Computed values

At the DFT (LDA) level, the (110) surface of Cu4Zn4Al (space group I4/mmm) (11.0 Å film) (remark: doubtful: it includes the strain energy of another functional's geometry) shows a surface energy σ of 1.62 J/m^2.
According to HSE12, a (001)-oriented surface of black orthorhombic CsPbI₃ (film 8.8 angstroms in thickness) has a theoretical band-gap energy of 3.64 eV.
At the HSE06+BSE level, a sheet of TeAsCl (space group P63mc) (2 layers) shows a binding energy E_bind of the lowest momentum-direct exciton of 0.302 eV and a lowest dipole-allowed exciton energy of 0.882 eV.
According to DFT (r2SCAN), a (112̄0)-oriented surface of Zr₂PbC (space group P6₃/mmc) (film 5.1 angstroms in thickness) has a mean nearest-neighbour (NN) spacing of 2.409 angstrom, a film thickness measured between the outermost atomic centers of 3.309 angstrom and a smallest interatomic separation of 2.162 angstrom.